Simulation summary

[PET-OMAD-S (machine-learned potential)] AlN₄PZn₂ (I4̄): lowest q = 0 optical phonon frequency ν_opt (minus sign if imaginary) = 166.1 cm-1